First-principles data

## Ag1 Bi1 Cl6 Fr2 in No. 225
PET-MAD-S 1.6 (machine-learned potential) results
formation energy per atom: -1.59 eV atom⁻¹

## LaPdGa5 in P4/mmm
WC results
formation energy per atom: -0.56 eV atom⁻¹

## delta-Al3Ni2
AM05 results
formation energy per atom: -0.59 eV atom⁻¹
measured: formation enthalpy -67.5 kcal/mol (298 K)

## Ag1 Pt5 Si1 in No. 123
r²SCAN results
formation energy per atom: -0.32 eV atom⁻¹

## Ba2 H4 Pd1 in No. 139
PET-MAD-S 1.6 (machine-learned potential) results
formation energy per atom: -0.60 eV atom⁻¹

## Ag2 In1 Zr1 in No. 216
r²SCAN results
formation energy per atom: -0.10 eV atom⁻¹

## Sr2MgAu in R3m
r2SCAN+SOC results
formation energy per atom: -0.43 eV atom⁻¹

## Ba2 Hf1 S4 in No. 139
GGA-PBEsol results
formation energy per atom: -1.99 eV atom⁻¹

## Li1 Rh1 Se2 in No. 164
MS2 results
formation energy per atom: -0.82 eV atom⁻¹

## Sr2Au3Sn in R-3m
WC results
remark: doubtful: it includes the strain energy of another functional's geometry
formation energy per atom: -0.65 eV atom⁻¹

## C1 N3 Zr4 in No. 6
r2SCAN+SOC results
formation energy per atom: -1.39 eV atom⁻¹

## Ag1 In1 La6 Zn4 in No. 139
HSE results
formation energy per atom: -0.38 eV atom⁻¹

## C1 Ge6 Si1 in No. 156
GGA-PBEsol results
formation energy per atom: 0.33 eV atom⁻¹

## HfTiCu in P4/nmm
DFT-LDA results
remark: doubtful: it includes the strain energy of another functional's geometry
formation energy per atom: -0.12 eV atom⁻¹

## spinel MgAl2Se4
HSE results
formation energy per atom: -1.10 eV atom⁻¹

## Cd1 Cu1 Y2 in No. 123
GGA-PBEsol results
formation energy per atom: -0.24 eV atom⁻¹

## Mo2 S5 Se1 Ta1 in No. 156
HSE06+D3(BJ) results
formation energy per atom: -1.08 eV atom⁻¹

## ordered Ge0.2Si0.8 in No. 12
SCAN results
remark: doubtful: it includes the strain energy of another functional's geometry
formation energy per atom: 0.01 eV atom⁻¹

## Lu2 Mg1 O6 Si1 in No. 87
LAK results
remark: doubtful: it includes the strain energy of another functional's geometry
formation energy per atom: -3.34 eV atom⁻¹

## In2 S8 Zn5 in No. 119
PBEsol+D3(BJ) results
remark: doubtful: it includes the strain energy of another functional's geometry
formation energy per atom: -0.77 eV atom⁻¹

## W2N in Pmmn
r²SCAN results
formation energy per atom: -0.20 eV atom⁻¹
measured: W2N (face-centred cubic, Fm-3m): formation enthalpy -17.2 kcal/mol

## Al4 In1 N2 P3 in No. 160
HSE results
formation energy per atom: -0.56 eV atom⁻¹

## Ag1 In2 Zn1 in No. 99
HSE results
remark: doubtful: it includes the strain energy of another functional's geometry
formation energy per atom: 0.03 eV atom⁻¹

## ordered Rb0.75Na0.25HPo in No. 44
HSE results
formation energy per atom: -0.51 eV atom⁻¹

## double perovskite NaLa2TaO6
BEEF-vdW results
remark: doubtful: it includes the strain energy of another functional's geometry
formation energy per atom: -3.16 eV atom⁻¹

## Be1 Cd3 Te4 in No. 156
r²SCAN results
formation energy per atom: -0.47 eV atom⁻¹

## Hg2SiGeSe2 in Pc
GGA-PBEsol results
formation energy per atom: -0.05 eV atom⁻¹

## Be3 Hg2 Se6 Zn1 in No. 156
MS0 results
formation energy per atom: -0.54 eV atom⁻¹

## Ca2 Cu3 Sn1 in No. 166
SevenNet-l3i5 (machine-learned potential) results
formation energy per atom: -0.24 eV atom⁻¹

## Ca2 Cu1 N1 Sn1 in No. 123
MACE-MPA-0 (machine-learned potential) results
formation energy per atom: -0.49 eV atom⁻¹

## Be2 Pb1 S3 in No. 164
HSE results
remark: doubtful: it includes the strain energy of another functional's geometry
formation energy per atom: -0.41 eV atom⁻¹

## NiAs-type ScTe in P63/mmc
RPA@r2SCAN results
formation energy per atom: -1.28 eV atom⁻¹